{"formula": "MoS2Te2W", "sg": "No. 156", "xc": "rev-vdW-DF2", "volume per atom [A^3/atom]": 21.5}
{"formula": "Mg3CdZn2Se6", "sg": "P3m1", "xc": "GGA-PBE", "single-crystal elastic constant C13 [GPa]": 30.85, "single-crystal elastic constant C33 [GPa]": 84.84, "single-crystal elastic constant C44 [GPa]": 15.27, "VRH Poisson's ratio": 0.332, "polycrystalline longitudinal sound velocity [km s⁻¹]": 4.166, "transverse elastic wave velocity in the polycrystal [km s⁻¹]": 2.089}
{"formula": "GaAl5N4As2", "sg": "P3m1", "xc": "GGA-PBE", "density of states N(E) averaged over approximately E_F ± 0.4 eV [states/eV per atom]": 0.123}
{"formula": "OPb", "case": "two-dimensional structure, in-plane ε_xx = ε_yy = +1%", "xc": "GGA-PBE", "ionization potential [eV]": 4.53}